Calculated properties

1. Sn₂OF₅ (No. 12), Ge-on-Sn substitution (site 1 of 3), 25% Ge doping: DFT-HSE06 length of lattice vector a 9.070 angstrom, length of lattice vector b 6.390 angstrom, length of lattice vector c 8.600 angstrom, mean dopant-site bond length (CN = 6) 1.849 angstrom, relative change in volume per atom -5.190 %
2. Sr2ScSbO6 (I4/m), La substituting for Sr, 1 in 8: MS0 theoretical widest band gap in the vicinity of the Fermi level 4.169 eV, theoretical E_LUMO − E_HOMO 0.000 eV
3. VOF₃ (No. 36), nanosheet, N = 2 layers: DFT (LDA) ionization energy 10.15 eV
4. ZrTa2WC4 (C2/m): DFT-HSE06 theoretical band gap 0.00 eV